{"formula": "alpha-quartz SiO2", "case": "P-P pair (P_Si–P_Si), charge +1, spin 1/2, about C1 symmetry, nucleus: O with 1 P at 1.60 Å and 1 Si at 1.64 Å, 1.6 Å from the atom with the most spin", "xc": "DD-PBE0 on HSE06 geometries", "remark": "this charge is never the stable one", "¹⁷O Fermi contact term [MHz]": -110, "¹⁷O anisotropic hfi parameter (A∥ − a)/2 [MHz]": -26.3, "e²qQ/h for ¹⁷O [MHz]": -6.54, "Voronoi spin population of the atom [electrons]": 0.148}
{"formula": "F on O's site in amorphous In-Ga-Zn oxide (In:Ga:Zn = 1:3:2)", "case": "at an O site originally bonded to Ga at 1.85 Å, In at 2.06 Å, In at 2.12 Å, Zn at 2.47 Å, Fermi level at the conduction band minimum, against ½F2 and ½O2", "xc": "DD-PBE0", "remark": "a learned potential made the glass; not checked against measurements; one site in one model", "E_f (q = +1) [eV]": 0.29}
{"formula": "Ge", "case": "Zn at a substitutional site (Zn_Ge), q = -2, n_def = 1 × 10²⁰ cm⁻³, no scattering by free carriers", "xc": "HSE06 (partly with r2SCAN force constants) + T-matrix and Boltzmann transport", "remark": "the same calculation in r2SCAN missed its lab check on dopants that give free carriers", "avg. phonon-defect scattering rate (ΔM only, f = 0.5 THz) [ns⁻¹]": 0.00010, "avg. phonon-defect scattering rate (ΔM only, f = 1 THz) [ns⁻¹]": 0.0019, "avg. phonon-defect scattering rate (ΔM only, f = 1.5 THz) [ns⁻¹]": 0.013, "avg. phonon-defect scattering rate (ΔM only, f = 2 THz) [ns⁻¹]": 0.099, "avg. phonon-defect scattering rate (ΔM only, f = 3 THz) [ns⁻¹]": 0.38, "avg. phonon-defect scattering rate (ΔM only, f = 4 THz) [ns⁻¹]": 0.24}
{"formula": "3C-SiC", "sg": "F-43m", "case": "interstitial Mg atom (Mg_i), +2 charge state, excluding phonon scattering by free carriers", "xc": "HSE06 (partly with r2SCAN force constants) + T-matrix and Boltzmann transport", "remark": "the same calculation in r2SCAN missed its lab check on dopants that give free carriers; the defect's scattering is probably a little low; may not be converged in the phonon mesh", "n_defect for a 10% reduction in κ_L at room temperature [per cm³]": 6.6e+18, "n_defect for a 50% reduction in κ_L at room temperature [per cm³]": 1.3e+20}
{"formula": "(0001) surface of wurtzite CoO bearing 5.7 bridging OH groups per square nanometre, representing cobalt native oxide", "case": "reaction [C6H6N]* + MoCl5 → Cl* + [C6H6N]MoCl4 at a full inhibitor layer of aniline (bound by aniline + OH* → C6H6N* + H2O; 3.6 per nm²), less one molecule per cell,, 1.40 nm² surface unit cell, gas-phase pressure of 10 Pa", "xc": "transition-state theory on HSE06-D3(BJ)//r2SCAN+rVV10", "remark": "not checked against measurements; from a constrained structure, not a true saddle; its electronic state is in doubt; other bonds change too; the reference layer relaxed to a lower form; with estimated vibrations", "log₁₀ of the net reaction rate per surface site (s⁻¹) at 400 °C, side reactions ignored": 4.1, "log₁₀ of the net reaction rate per surface site (s⁻¹) at 550 °C, side reactions ignored": 4.0}
{"formula": "bare Cu(111)", "case": "F atom (bonded to 2 Cu of the surface) of intact adsorbed IF5, coverage 1.14 per nm²", "xc": "r2SCAN on r2SCAN+rVV10 geometries", "remark": "partly dissociated, with a bond stretched by over 18%", "ground-state Bader charge of F [e]": -0.71, "net Bader charge of the core-ionized fluorine atom, core-hole charge included [e]": -0.07, "screening electrons gained by the adsorbate with the core hole (Bader count, which overstates charge transfer)": 0.51}
{"formula": "β-Si3N4(0001) with 6.0 OH and 6.0 NH per nm²", "case": "(1,3-cyclohexadiene)(p-cymene)ruthenium adsorbed, 1.50 nm² cell", "xc": "r2SCAN+rVV10", "remark": "the slab has a lower form", "shortest Ru–H distance between the molecule and the surface (Ru in the molecule, H in the surface) [Å]": 2.68, "net Bader charge of the adsorbed molecule [e]": 0.07}
{"formula": "the gas-phase dissociative electron attachment e⁻ + HfOCl → HfCl + O⁻", "xc": "CCSD(T)//ωB97X-D3(BJ)", "remark": "not checked against measurements", "thermodynamic threshold energy at 0 K [eV]": 6.06}
{"formula": "polar orthorhombic (Pca21) HfO2 with Ba on 3.12% of the cation sites and compensating vacancies on 1.56% of the O sites", "case": "(001) film at +1% biaxial strain, one quasi-random Hf31BaO63 cell, uniform polarization reversal through the tetragonal structure", "xc": "r2SCAN+rVV10", "remark": "the tetragonal structure is no minimum here, so the path may pass by others", "average volume per cation in the transition-state structure [Å³]": 34.12, "calculated E_g (at the transition state) [eV]": 4.61}
{"formula": "monoclinic HfO2(010) between Mo(110) electrodes", "case": "Mo atom (bonded to 1 O at 2.07 Å and 9 Mo at 2.57 to 3.18 Å; in the electrode's outer plane) in a stack", "xc": "LAK ΔSCF on r2SCAN geometries", "remark": "atoms' shifts narrowly missed their lab check; one small model of the interface", "Mo 3d5/2 BE (vs. E_F, calibrated to one measured line) [eV]": 228.26, "Mo 3d chemical shift from the mean binding energy in the electrode interior [eV]": 0.08}
{"formula": "Co(0001) (clean surface)", "case": "MoO2Cl2 adsorbed on a full inhibitor layer of acetylacetone (enol) (bound by Hacac → C5H7O2* + ½ H2; 2.7 per nm²), 1.47 nm² surface unit cell, gas-phase pressure of 10 Pa", "xc": "transition-state theory on r2SCAN+rVV10", "remark": "not checked against measurements; the adsorbed precursor is ionized, so this holds only at about one per cell; with estimated vibrations", "log10 of the fractional coverage of physisorbed or chemisorbed intact molecules in equilibrium with the gas at 400 °C, not counting reactions": -7.9}
{"formula": "adsorbed Al(C2H5)Cl on Al/Ni-terminated NiAl(110)", "xc": "rev-vdW-DF2", "d_min(Al–Ni), adsorbate Al to surface Ni [Å]": 2.47, "minimum Al-Al bond length between adsorbate and surface [Å]": 2.84, "d_min(Cl–Al), adsorbate Cl to surface Al [Å]": 2.51, "intra-adsorbate Al–C bond length [Å]": 1.97, "maximum C-H bond length within the adsorbate [Å]": 1.11, "internal C-C bond length of the adsorbate [Å]": 1.53}
{"formula": "gaseous CF3O⁻", "case": "singlet, anion of: trifluoromethoxy radical", "xc": "ωB97X-D3(BJ)", "zero-point vibrational energy [eV]": 0.424, "harmonic frequency of the softest vibrational mode [cm^-1]": 409, "largest harmonic wavenumber [cm^-1]": 1638}
{"formula": "surface-hydroxylated (0001) α-Al2O3 (areal density of bridging OH = 15.3 nm⁻²)", "case": "surface O atom (bonded to 2 H and 2 Al; donating 3 H bonds to O; level with the adsorbate-free surface's top heavy atom) beside reacted hexafluoroacetylacetone (enol) (split into C5HF6O2 (with no bond to the surface) and H (on O)), θ = 0.73 nm⁻²", "xc": "PBEsol ΔSCF on r2SCAN+rVV10 geometries", "remark": "its lab check passed, but had no case like this; other products may be lower", "binding energy E_b of the oxygen 1s level with respect to the vacuum level of the surface without adsorbates (calibrated to one measured line) [eV]": 537.55, "O 1s core-level shift with respect to the substrate line [eV]": 3.21}
{"formula": "an O vacancy near the interface of amorphous Al2O3 on amorphous In3GaZn2O8", "case": "3.2 Å into the amorphous Al2O3 from interface 1, at a site bonded to 3 Al", "xc": "TASK", "remark": "one site in one model; one charge is only metastable; the same calculation in HSE06 missed its lab check", "E_t − E_v (+1/0), a-In3GaZn2O8 [eV]": 2.15}
{"formula": "a-InGaZnO (In:Ga:Zn = 10:1:1)", "case": "Ga atom (bonded to 4 O; 3.60 Å from the defect) at an O vacancy (charge +2; the missing O was bonded to 3 In; nearest metals In at 2.3 Å, In at 2.5 Å, In at 3.0 Å, In at 3.2 Å and In at 3.5 Å)", "xc": "HSE06 on r2SCAN geometries", "remark": "such values missed their lab check; a learned potential made the glass", "C_Q (e²qQ/h) of ⁷¹Ga [MHz]": 16.6}
{"formula": "gaseous Ta(NH2)", "case": "name: amidotantalum", "xc": "PBE0-D3(BJ)//ωB97X-D3(BJ)", "remark": "not checked against measurements; a ground state's spin is unsure", "adiabatic ionization energy [eV]": 6.76}
{"formula": "a-InGaZnO (In:Ga:Zn = 1:2:1)", "case": "O atom (bonded to 1 Ga and 2 Zn; 2.68 Å from the defect) at an O vacancy holding one H (charge +1; as H on metal; the missing O was bonded to 1 In, 1 Ga and 1 Zn; nearest metals Ga at 1.8 Å, In at 2.1 Å, Zn at 2.5 Å, Ga at 2.8 Å and Zn at 3.4 Å)", "xc": "r2SCAN", "remark": "not checked against measurements; a learned potential made the glass; without the cell's charged background, about 0.2 eV higher per unit of positive charge; with the core hole its sign may differ", "initial-state O 1s core-level shift (CLS) from the mean O binding energy in the defect-free film [eV]": 0.10, "initial-state contribution to the O 1s binding energy shift, referenced to the same atom with no defect present [eV]": 0.32}
{"formula": "O atom loss from gaseous HO2 to form OH", "case": "parent molecule: hydroperoxyl radical", "xc": "r2SCAN-D4//ωB97X-D3(BJ)", "remark": "not checked against measurements", "BDE at 0 K [eV]": 2.95}
{"formula": "GaAs", "sg": "P63mc", "case": "inversion domain boundary of the type IDB* on (10-10), repeated every 31 Å", "xc": "HSE06 on r2SCAN geometries", "remark": "not checked against measurements", "calculated E_g without the fault [eV]": 1.351}
{"formula": "epsilon-Ti2N", "case": "grain-boundary-free, perfectly rough surfaces (p = 0), orientationally averaged", "xc": "RPBE + a Boltzmann size-effect model", "remark": "not checked against measurements; its bulk resistivity comes from a calculation that missed its lab check", "ρ_film (5 nm, 295 K) [μΩ-cm]": 46.7, "ρ_film (10 nm, 295 K) [μΩ-cm]": 38.2, "ρ_film (20 nm, 295 K) [μΩ-cm]": 34.0, "ρ_film (50 nm, 295 K) [μΩ-cm]": 31.7}
{"formula": "gaseous MoCp(OH)⁺", "case": "quartet, cation of: (cyclopentadienyl)(hydroxo)molybdenum", "xc": "r2SCAN-D4//ωB97X-D3(BJ)", "remark": "the doublet is spin-contaminated, so the true gap may differ much", "electronic energy of the doublet relative to the quartet [eV]": 0.49}
{"formula": "pseudomorphic Ru on bare ZrN(100)", "xc": "r2SCAN+rVV10", "lattice mismatch strain of the film against bcc (100) at the same volume per atom (positive if the film is stretched) [%]": 8.2}
{"formula": "hydroxylated monoclinic HfO2(-111), with 2.3 terminal OH and 2.3 bridging OH per nm²", "case": "C atom (in C3H9Si; bonded to 3 H and Si; one of 3 alike) of reacted SiMe3Cl (split into C3H9Si (on O) and Cl (on Hf)), coverage 0.76 per nm²", "xc": "HSE06 ΔSCF on r2SCAN+rVV10 geometries", "remark": "not checked against measurements; other products may be lower", "ΔE_B(C 1s) relative to C bound to one Si and 3 H in gaseous (CH3)3SiCl [eV]": -0.85}